First-principles data

1. copper silver gold oxide (CuAgAu<sub>2</sub>O<sub>4</sub>) (P2<sub>1</sub>/m): rev-vdW-DF2 (remark: doubtful: the cell and its end members may not have kept one structure) mixing enthalpy with respect to P21/m AgAuO<sub>2</sub> and P21/m CuAuO<sub>2</sub> 28.71 meV/atom